At the r2SCAN meta-GGA level, diffusion of N along the Rh(111)–α-quartz SiO2(0001) coincidence boundary, SiO2 being O-terminated (commensurate 13:4 interface supercell, rotated 13.9°, SiO2 strained -1.5%/-1.5%) (remark: this method missed its lab check; an idealized interface; some host atoms leave their sites in the lowest form) shows a relative energy of interstitial N, referenced to the most stable N state there of 0.00 eV.